Simulation summary

crystal & theory & remark & result \\
\hline
B2 ZrRu & r2SCAN + Boltzmann transport with electron-phonon scattering & this method missed its lab check & electron-phonon resistivity ρe-ph at T = 295 K 6.13 μΩ-cm; electron mean free path at 295 K, ρλ/ρph 28.4 nm \\
gaseous VI3 & r2SCAN-D4//PBE0-D3(BJ) & - & E(BS singlet) − E(triplet) 39.2 kJ/mol \\